compound  symmetry  theory  plasma frequency [eV]  rms Fermi velocity [×10⁵ m/s]  resistivity times mean free path [×10⁻¹⁶ Ω m²]  lowest plasma frequency [eV]  highest plasma frequency [eV]  resistivity times mean free path along best axis [×10⁻¹⁶ Ω m²]
Pd4CuSn  C2/m  r2SCAN meta-GGA  6.05  7.44  10.4  5.61  6.31  9.69